[HSE06] ScK2CsP2O8 (P-3m1), K-site Ca, substituted fraction x = 1/4: calculated maximum bandgap in the neighbourhood of the Fermi energy = 5.260 eV, calculated gap between the highest occupied and lowest unoccupied levels = 0.000 eV, max. atomic spin moment ms = 0.424 μB